Within PBEsol, Rh<sub>Al</sub> in 3R-AgAlO<sub>2</sub> (1 in 13) is found to have a substitution energy of 5.67 eV.
As substituting for Se (next to 2 Pd and 1 Sn) in PdSnSe4 [C2/m] (1 in 24) was studied in HSE06+D3(BJ), where its substitution energy equals 0.88 eV.
Si substituting for Ga (next to 4 Cu, 9 Ga and 1 Sc) in ScCu5Ga7 [Cm] (1 in 14) was studied in PET-MAD-S 1.6 (machine-learned potential), where its substitution energy equals 0.47 eV.
Si<sub>Al</sub> in AlIn<sub>2</sub>Sc<sub>5</sub> [Fmmm] (1 in 4) was studied in MACE-MPA-0 (machine-learned potential) (remark: doubtful: it relaxed to a cell whose proportions differ from the given one's by over 8%), where its substitution energy equals -0.19 eV.
Within HSE06, Ga<sub>Ge</sub> in Cd<sub>2</sub>Ge<sub>2</sub>Sr [I4/mmm] (1 in 10) is found to have a substitution energy of -0.38 eV.
Within r²SCAN, Zn<sub>Al</sub> in ordered In<sub>0.5</sub>Ga<sub>0.25</sub>Al<sub>0.25</sub>As [P3m1] (1 in 4) is found to have a substitution energy of 1.06 eV.
Within PBEsol, Fe<sub>Cu</sub> in chalcopyrite BCuSe<sub>2</sub> (1 in 8) is found to have a substitution energy of 1.11 eV.
Within vdW-DF-cx, Zn substituting for Fe in Ta4FeP [P4/mcc] (1 in 4) (remark: doubtful: it includes the strain energy of another functional's geometry) is found to have a substitution energy of 0.56 eV.
Within PET-OMat-S+D3(BJ) (machine-learned potential), Sb<sub>Te</sub> in ordered SnS<sub>0.5</sub>SeTe<sub>0.5</sub> [C2/m] (1 in 4) is found to have a substitution energy of 0.86 eV.
Within PET-MAD-S 1.6 (machine-learned potential), Si substituting for Al in Hf4AlGe7 [C2] (1 in 4) is found to have a substitution energy of 0.24 eV.
Within r²SCAN, Sn<sub>Si</sub> (site 5 of 8) in CGe<sub>3</sub>Si<sub>8</sub> [P3m1] (1 in 32) is found to have a substitution energy of 0.95 eV.
Co<sub>In</sub> in chalcopyrite CuInSe<sub>2</sub> [I-42d] (1 in 10) was studied in PBEsol, where its substitution energy equals 1.43 eV.
Within MACE-MPA-0 (machine-learned potential), Pb substituting for In in In2GaAl4P7 [Imm2] (1 in 4) is found to have a substitution energy of 1.39 eV.
Re<sub>Ga</sub> in TlSe-type In<sub>0.5</sub>Ga<sub>0.5</sub>Te (1 in 8) was studied in PBEsol, where its substitution energy equals 3.45 eV.
Cd<sub>Zn</sub> (next to 3 In and 6 La) in InLaZn [P31m] (1 in 9) was studied in r2SCAN+D3(BJ)-ATM, where its substitution energy equals 0.12 eV.
Within PBEsol, Zn<sub>Al</sub> (next to 4 Sb) in Al<sub>3</sub>As<sub>2</sub>In<sub>4</sub>Sb<sub>5</sub> [Cm] (1 in 9) is found to have a substitution energy of 0.49 eV.
Within r²SCAN, Sc<sub>Nb</sub> in β-CNb<sub>2</sub> (1 in 18) is found to have a substitution energy of 0.50 eV.
Mg<sub>Zn</sub> in wolframite-type MoO<sub>4</sub>Zn (1 in 8) was studied in PET-MAD-S 1.6 (machine-learned potential), where its substitution energy equals -2.99 eV.
Sr<sub>La</sub> in Al<sub>3</sub>Ir<sub>2</sub>La [P6/mmm] (1 in 6) was studied in PBEsol, where its substitution energy equals 1.04 eV.
Re<sub>Nb</sub> in BaNb<sub>2</sub>O<sub>6</sub> [Pbam] (1 in 8) was studied in r2SCAN+rVV10, where its substitution energy equals 5.21 eV.
Sn<sub>Nb</sub> in N<sub>5</sub>NbTi<sub>2</sub>Zr<sub>2</sub> [R-3m] (1 in 4) was studied in PBEsol, where its substitution energy equals 5.11 eV.
Within HSE06, Cu<sub>Pd</sub> (next to 2 Ga, 8 Pd and 2 Zr) in GaPd<sub>6</sub>Zr [P4/mmm] (1 in 24) (remark: doubtful: it includes the strain energy of another functional's geometry) is found to have a substitution energy of 0.48 eV.
Within HSE06, Au<sub>Ti</sub> in S<sub>2</sub>Ti [I4<sub>1</sub>/amd] (1 in 8) (remark: doubtful: it includes the strain energy of another functional's geometry) is found to have a substitution energy of 5.99 eV.
Within r²SCAN, Ba<sub>Sr</sub> in CaInNSr<sub>2</sub> [P4/mmm] (1 in 12) is found to have a substitution energy of 0.35 eV.
Al<sub>Si</sub> (site 4 of 7) in C<sub>7</sub>GeSi<sub>7</sub>Sn [P3m1] (1 in 21) was studied in LDA (remark: doubtful: it includes the strain energy of another functional's geometry), where its substitution energy equals -1.29 eV.
Within r2SCAN+SOC, Sn substituting for Zn in rock-salt ZnO [Fm-3m] (1 in 27) is found to have a substitution energy of 2.92 eV.
Lu<sub>Nb</sub> in B-Nb<sub>2</sub>O<sub>5</sub> (1 in 8) was studied in SevenNet-0+D3(BJ) (machine-learned potential), where its substitution energy equals 1.39 eV.
Within LDA, Sn<sub>Ga</sub> (site 2 of 3) in ordered In<sub>0.25</sub>Ga<sub>0.75</sub>Sb [Pm] (1 in 12) (remark: doubtful: it includes the strain energy of another functional's geometry) is found to have a substitution energy of 0.70 eV.
Se<sub>Cl</sub> in Cl<sub>6</sub>NbRb [R-3m] (1 in 24) was studied in PBEsol, where its substitution energy equals 2.48 eV.
Pt<sub>V</sub> in SeV [Cmcm] (1 in 16) was studied in PET-OMat-S (machine-learned potential) (remark: doubtful), where its substitution energy equals 1.11 eV.
Within r2SCAN+rVV10, Se<sub>Li</sub> in ferroelectric LiNbO<sub>3</sub> [R3c] (1 in 8) is found to have a substitution energy of 7.57 eV.
Sb<sub>Si</sub> in CsH<sub>6</sub>KSi [F-43m] (1 in 8) was studied in HSE06, where its substitution energy equals 3.37 eV.